At the PBEsol level, B2 CoAl shows a density of electronic states g(E) within roughly 0.4 eV on either side of the Fermi level of 0.502 states/eV per atom, a Voigt–Reuss–Hill shear modulus of 124.7 GPa, an E_VRH of 308.1 GPa, an elastic stiffness coefficient c11 of 316.2 GPa, an elastic stiffness coefficient c12 of 133.2 GPa and an elastic stiffness coefficient c44 of 153.3 GPa. Experimentally, CoAl (Pm-3m) has a Young's modulus of 294 GPa (B2).